compound  symmetry  system  functional  remark  result  expt.
W3S2Se2Te2  P3m1, No. 156  P = 0.5 GPa  CAM-B3LYP  -  calculated band gap 3.44 eV  -
VTaS4  P21212, No. 18  -  r2SCAN+SOC  -  density of states within about 0.4 eV of the Fermi level 0.655 states/eV per atom  -
K2AlH5  P4/mmm  -  vdW-DF-cx  -  volume 15.3 Å³/atom  -
beta-stannous sulfide  -  -  r2SCAN  -  electron effective mass 0.24 m_e  SnS (Pnma): electron mass = 0.45 m_e (density-of-states, approximate)
Ni2MoTe6  C2/m, No. 12  -  r2SCAN+rVV10  not the ground state  spin polarisation near the Fermi level 30.46 %  -
Hf2Sn3S6Se4  P3m1  at 1 GPa  rev-vdW-DF2  -  electron effective mass 0.52 m_e  -
Ba2Cu2AsSbF2  P4mm, No. 99  +2.4% (001) biaxial strain  PBEsol  -  volume 21.4 Å³/atom  -
CeFeGe2  Cmcm  -  optB86b-vdW  -  density of states within about 0.2 eV of the Fermi level 1.505 states/eV per atom  -
calcium borophosphate  P3121, No. 152  -  LAK  -  electron effective mass 0.51 m_e  -
Rh5PtNi4  P3m1, No. 156  uniaxially strained by -3.6% along [0001]  SevenNet-0 (machine-learned potential)  -  energy relative to the unstrained cell 13.43 meV/atom; uniaxial stress, positive in tension -8.851 GPa  -
Ca2IrBiO6  R-3, No. 148  -  PBEsol  -  density 7.185 g/cm³; mean distance to the nearest neighbour 2.071 Å; lattice constant a 5.852 Å; lattice constant c 13.49 Å; mean distance from the Ca site to its 5 nearest neighbours 2.370 Å  -
LaSO  Cmce  -  r2SCAN+rVV10  -  onset of strong absorption (10 per μm) 3.704 eV; reflectance at 589 nm 18.22 %; refractive index at 589 nm 2.490; extinction coefficient at 589 nm 0.000; refractive index at 193 nm 2.285; extinction coefficient at 193 nm 1.242  -